* ScNi₂Pt₂Au (Imm2), +2.4% biaxial strain in the (001) plane: DFT-HSE06 (remark: doubtful) strain energy E_s 14.55 meV/atom